According to r2SCAN+rVV10, the reaction O-H* + SiMe3(OEt) → O-SiMe3* + EtOH (first ligand exchange) on α-cristobalite SiO2(101) with single silanols (one OH per surface Si) at 4.9 per nm² (A = 1.63 nm² per surface cell) has a length of the new Si-O bond in the product of 1.67 Å.